Calculated properties

Crystal  Symmetry  Method  Electronic DOS in a window of about ±0.4 eV centered on the Fermi energy [states/eV per atom]
Sc₃ZnO  Pm3̄m, No. 221  DFT-HSE06  0.353